DFT results

When Hg1 Mg4 S1 Te4 (space group R3m, no. 160) is calculated with PBEsol (remark: without LO-TO splitting), the highest zone-center phonon is 354 cm⁻¹.

When Ba2 Cl1 Ga1 O3 (space group P4/nmm, no. 129) (cell parameters taken from Ba2InO3Cl) is calculated with sX-LDA, the theoretical smallest direct gap is 2.871 eV.

When Fe7 Mn1 N2 (space group I4/mmm, no. 139) is calculated with PBEsol (remark: doubtful), the volume is 10.1 Å³ per atom.

We ran N12 on Nb4V3WAl4 (space group P2/m) and found that its density of states within about 0.4 eV of the Fermi level is 0.848 states/eV per atom and its energy of mixing from NbVAl and NbWAl in the Imma structure is -1.148 meV/atom.

We ran HSE06 on Al2 C1 Ca6 (space group C2/m, no. 12) (cell parameters taken from Ca6Al2O) and found that its theoretical band gap is 0.00 eV.

When La2 O6 Sc1 Y1 (space group P-6m2, no. 187) is calculated with PBEsol (remark: without LO-TO splitting), the highest zone-center phonon is 640 cm⁻¹.

When Na3Li3TePo2 (space group Imm2) (+2.25% uniaxial strain along [001]) is calculated with PBEsol+D3(BJ), the theoretical band gap is 1.90 eV.

We ran PBEsol on AuGeBi (space group P3m1) and found that its formation energy is 0.04 eV per atom.

We ran MACE-MPA-0 (machine-learned potential) on Hg1 S1 Se1 Zn1 (space group Cc, no. 9) and found that its volume is 25.1 Å³ per atom.

We ran LDA on Bi1 Co1 Ti1 (space group F-43m, no. 216) and found that its hole mass (harmonic mean over directions) is 0.668 m_e, its shear modulus (Hill average) is 61.48 GPa, its Young's modulus (Hill average) is 162.1 GPa, its elastic constant C11 is 263.4 GPa and its elastic constant C12 is 91.00 GPa.

We ran LDA on AuB (space group P-3m1) (remark: doubtful: it includes the strain energy of another functional's geometry) and found that its formation energy is 0.50 eV per atom.

When C1 In1 Ta3 (space group Cmcm, no. 63) is calculated with r²SCAN, the volume is 16.0 Å³ per atom.